compound  space group  case  functional  remark  result
amorphous InGaZnO4 (cooled at 3 K/ps)  -  O atom (bonded to 2 In and 1 Zn; 3.06 Å from the defect) at interstitial H (charge -1; as H on metal; nearest metals Zn at 1.8 Å, In at 2.0 Å, In at 2.4 Å, Ga at 2.7 Å and Ga at 2.7 Å)  r²SCAN  such values missed their lab check; a learned potential made the glass; usually not the lowest form at this charge  quadrupole coupling C_Q of ¹⁷O 5.61 MHz; field-gradient asymmetry η 0.43
TiN  Fm-3m  freestanding nanowire (growth direction [111], diameter 0.63 nm), 24-atom Ti12N12 repeat unit  PBEsol on rescaled r²SCAN geometries  -  largest atomic magnetic moment 0.20 μB; lowest atomic magnetic moment (negative if opposed to the largest) -0.02 μB; net sum of the atomic magnetic moments (per 24-atom cell) 0.91 μB
non-crystalline Si3N4 with 4.3 surface NH2 and 4.3 surface NH per square nanometer  -  reaction N-H* + Hf(NEtMe)4 → N-Hf(NEtMe)3* + HNEtMe (Hf(NEtMe)4 = tetrakis(ethylmethylamido)hafnium) at a full inhibitor layer of acetylacetone (enol) (bound by Hacac + NH2* → C5H7O2* + NH3; 3.4 per nm²), less one molecule per cell,, cell footprint 1.16 nm², gas pressure set to 10 Pa  transition-state theory on HSE06-D3(BJ)//r²SCAN+rVV10  not checked against measurements; crowded by its periodic images; from a constrained structure, not a true saddle; its edge-sharing tetrahedra may be unusually reactive; one patch of a glass that a learned potential made; the slab has a lower form; with estimated vibrations  Arrhenius activation energy of the reaction from the adsorbed state (250 °C) 2.70 eV; log10 of the rate constant of the reaction from the adsorbed state in s⁻¹ (250 °C) -12.9
amorphous silicon oxycarbide with 9% C and no H (modelled as Si42C10O64)  -  one CH4 molecule, at one cell's bottleneck, in a ring of 8 Si, 2 C and 6 O atoms, centred 1.42 Å from the nearest atom of the undisturbed glass, closest contact H to O 2.03 Å  transition-state theory on r²SCAN+rVV10  not checked against measurements; the glass is a bond-switching model; may hold only below about 10^5 Pa; uncertain by an order of magnitude or more; a real film may be far more permeable  log10 of the permeability in mol/(m s Pa) (that cell's, dilute gas, 25 °C) -94.1
α-cristobalite SiO2(101) slab terminated by 2.4 Me3SiO and 2.4 OH groups per nm² of surface  -  C atom (in a molecule with no bond to the surface; bonded to 3 H and C; 3.3 Å above the adsorbate-free surface's top heavy atom) of intact adsorbed acetylacetone (enol), surface coverage 0.61 nm⁻²  PBEsol ΔSCF on r²SCAN+rVV10 geometries  its lab check passed, but had no case like this; one of several forms of this termination; at best metastable, as a reacted form is lower  core-level C 1s binding energy (from the vacuum level of the adsorbate-free surface, calibrated to one measured line) 291.02 eV
CHCHC adsorbed on the (010) surface of NiSi with mixed Ni/Si termination (lattice parameters b < a < c)  -  -  optB88-vdW//rev-vdW-DF2  the same calculation in rev-vdW-DF2 missed its lab check  formation energy (against CH4(g) and H2(g)) 3.06 eV
single gas-phase pair of neutral Ne and Zr atoms  -  lowest electronic state found, unrestricted calculation  scalar-relativistic CCSD(T)  unlike r2SCAN's  net number of unpaired spins (2.2 Å apart) 2; net number of unpaired spins (2.4 Å apart) 2; net number of unpaired spins (2.6 Å apart) 2; net number of unpaired spins (2.8 Å apart) 2
reaction cyclo[CH2CH2CHCHCH]* → CpH* + H* on Al-terminated γ-TiAl(110)  -  -  harmonic transition-state theory on rev-vdW-DF2  this method missed its lab check on barriers  log10 of the forward rate constant in s⁻¹ (200 °C) 5.0; log10 of the forward rate constant in s⁻¹ (300 °C) 6.4; log10 of the forward rate constant in s⁻¹ (400 °C) 7.4; log10 of the backward rate constant in s⁻¹ (300 °C, per site at unit coverages) 5.3
reaction between adsorbed Al(CH3CH(CH2)CH3)3F and adsorbed RuF4 that yields adsorbed Al(CH3CH(CH2)CH3)2F and adsorbed Ru(CH3CH(CH2)CH3)F4 on the Al-terminated (100) surface of RuAl  -  -  harmonic transition-state theory on optB88-vdW//rev-vdW-DF2  the same calculation in rev-vdW-DF2 missed its lab check on barriers; the barrier may be too low, as DFT didn't follow the whole path  log10 of the forward rate constant in s⁻¹ (200 °C, per site at unit coverages) 0.6; log10 of the forward rate constant in s⁻¹ (300 °C, per site at unit coverages) 2.6; log10 of the forward rate constant in s⁻¹ (400 °C, per site at unit coverages) 4.1; log10 of the backward rate constant in s⁻¹ (300 °C, per site at unit coverages) 4.7
gas-phase electron–ZrCl(NH2) collision process yielding the Zr(NH2)⁺ fragment ion, a neutral Cl atom and 2 free electrons  -  -  B2GP-PLYP-D3(BJ)//ωB97X-D3(BJ)  not checked against measurements; a ground state's spin is unsure  thermochemical threshold energy at 0 K 11.24 eV
reaction 3 MoO2I2(g) + 4 CO(g) → Mo(s) + 2 MoOI3(g) + 4 CO2(g)  -  -  r²SCAN+rVV10//rev-vdW-DF2  this method missed its lab check, putting depositions too far uphill  electronic reaction energy -3.40 eV; reaction free energy with each gas at 1 bar (200 °C) -2.21 eV; reaction free energy with each gas at 1 bar (300 °C) -2.02 eV; reaction free energy with each gas at 1 bar (400 °C) -1.83 eV
organosilicate glass (SiCOH) with CH3/Si = 2/3 (Si27C18O45H54 model)  -  reaction Si-O + NH3 → Si-NH2 + H-O of one molecule with one Si-O bond, one typical bond, r = 1.61 Å, θ(Si–O–Si) = 139°, nearest neighbors of attacked Si: 4 O, of leaving O: 2 Si  transition-state theory on r²SCAN+rVV10  not checked against measurements; the glass is a bond-switching model; no tunnelling or back reaction  log10 of the prefactor in s⁻¹ (including the zero-point term, 25 °C) 12.7; log10 of the rate constant in s⁻¹ (once the molecule is beside the bond, 400 °C) -2.6; log10 of the rate per bond in s⁻¹ (in equilibrium with the gas at 1 bar, 400 °C) -7.8; log10 of the prefactor in s⁻¹ (including the zero-point term, 400 °C) 11.8; log10 of the rate constant in s⁻¹ (once the molecule is beside the bond, 900 °C) 3.3; log10 of the rate per bond in s⁻¹ (in equilibrium with the gas at 1 bar, 900 °C) -2.2
amorphous Al2O3 film surface with an areal OH density of 7.2/nm²  -  reaction O-H* + SiH2Cl2 → O-SiH2Cl* + HCl, cell footprint 1.11 nm², gas pressure set to 10 Pa  transition-state theory on optB88-vdW//r²SCAN+rVV10  r2SCAN+rVV10 missed its lab check on sticking probabilities; one patch of a glass that a learned potential made; other bonds change too; the saddle covers only part of the step; the slab has a lower form  log10 of the reverse rate constant in s⁻¹ (250 °C) 7.3; log10 of the reaction probability per collision (250 °C) 0.0
amorphous gallium-zinc oxide (5:1 Ga:Zn)  -  Zn atom (bonded to 4 O; 3.14 Å from the defect) at an O vacancy holding two H (charge +2; as one H on metal and a hydroxyl; the missing O was bonded to 3 Ga; nearest metals Ga at 1.8 Å, Ga at 1.9 Å, Ga at 2.2 Å, Ga at 3.4 Å and Ga at 3.7 Å)  r²SCAN  such values missed their lab check; a learned potential made the glass  quadrupole coupling C_Q of ⁶⁷Zn 22.0 MHz; field-gradient asymmetry η 0.77
Si-I  -  Tc interstitial, N↑ − N↓ equivalent to 0 μB at q = +1 and 1 μB at q = 0  DD-r²SCAN  such values missed their lab check  emission width at 0 K (electron capture at charge +1) 0.05 eV; emission width at 0 K (hole capture at charge 0) 0.05 eV
[TiO(C2O4)(OH)2]²⁻(aq) + C2H2O4(aq) ⇌ [Ti(C2O4)2(OH)2]²⁻(aq) + H2O  -  ligand, in any protonation state: oxalate  r²SCAN-D4/SMD//B3LYP-D4 with no outer waters  not checked against measurements, and ωB97M-V/SMD's mean absolute error on binding constants is 8.1 log units  log10 of the equilibrium constant at 25 °C 18.8
the gas-phase reaction BiH2(OiPr) → BiH2(OH) + propene  -  -  PBE0-D3(BJ)  -  magnitude of the transition state's imaginary frequency 1270 cm-1; C-H distance in the transition state (breaking bond) 1.589 Å; O-C distance in the transition state (breaking bond) 1.659 Å; O-H distance in the transition state (forming bond) 1.110 Å
gaseous SiH3(NCO)  -  name: (isocyanato)silane  binary-encounter-Bethe (BEB) theory on Hartree-Fock orbitals with an ωB97M-V threshold  not checked against measurements  total electron-impact ionization cross section at 100 eV 7.92 Å²; total electron-impact ionization cross section at 200 eV 6.44 Å²; total electron-impact ionization cross section at 500 eV 3.85 Å²; total electron-impact ionization cross section at 1000 eV 2.35 Å²
one CH4 molecule on free-standing graphene with a six-atom hole (one ring) whose 6 rim atoms each carry one H  -  -  transition-state theory on HSE06-D3(BJ) on r²SCAN+rVV10 geometries  not checked against measurements; rough, by a factor of ten or more; no tunnelling  log10 of the rate of crossing the barrier through the sheet in s⁻¹ (per opening, from the gas at 1 bar, 25 °C) -45.4; log10 of the rate of crossing the barrier through the sheet in s⁻¹ (per opening, from the gas at 1 bar, 400 °C) -17.5
InSb  F-43m  in tension along [111], other stresses relaxed  r²SCAN  -  shortest In-Sb distance (among the unstrained crystal's neighbours, at the highest stress) 2.87 Å; longest In-Sb distance (among the unstrained crystal's neighbours, at the highest stress) 3.28 Å
ZnO (P63mc) with I on 6.25% of the O sites (2.6×10²¹ cm⁻³)  -  periodic array of neutral dopants, at the undoped r2SCAN lattice, no spin-orbit coupling  HSE06 on r²SCAN geometries  this method missed its lab check  rise of the absorption edge (undoped host with as many electrons in rigid bands) 1.999 eV; optical effective mass (undoped host with as many electrons in rigid bands) 0.550 m_e; unscreened plasma energy (undoped host with as many electrons in rigid bands) 2.57 eV
the reaction AlBr2* → AlBr* + Br* on Al-terminated Al3Ta(110)  -  -  RPBE//rev-vdW-DF2  -  activation barrier from the adsorbed reactant 0.52 eV
SiMeCl3 adsorbed on bare Ir(111)  -  adsorbed as the whole molecule, 0.98 per square nanometre  r²SCAN+rVV10  at best metastable, as a reacted form is lower in r2SCAN+rVV10  deformation energy of the surface 0.01 eV; deformation energy of the adsorbate 0.01 eV; interaction energy of the deformed adsorbate and surface -0.67 eV; nonlocal dispersion term of the adsorption energy -0.50 eV
monoclinic HfO2  P21/c  Ta interstitial, charge 0, spin 1/2, about C1 symmetry, nucleus: Hf with 7 O at 2.07 to 2.30 Å and 1 Ta at 2.60 Å, 2.6 Å from the atom with the most spin  DD-PBE0 on HSE06 geometries  -  net spin on the atom (in its Voronoi cell) 0.084 electrons